DFT results

tantalum [Im-3m, cubic], Br interstitial migration, at the highest-energy saddle point for 3D diffusion, Br coordinated by 8 Ta by r²SCAN => energy ħω of the lower of the two Br modes transverse to the diffusion path (frozen lattice) 35 meV, higher vibrational energy ħω of Br perpendicular to the migration path (host atoms fixed) 35 meV